Computed values

1. the gas-phase protolysis TaHCp2Cl2 + HCl → TaCp2Cl3 + H2: ωB97X-D3(BJ) R_Ta–H (reacting bond in reactant 1) 1.72 Å, Mayer bond order of the reacting Ta-H bond in the first reactant 0.82, Hirshfeld charge q_Ta in reactant 1 0.43 e, separation between the H and Cl atoms of the second reactant's reacting bond 1.28 Å, Mayer bond index for the H-Cl bond that reacts in the second reactant 0.99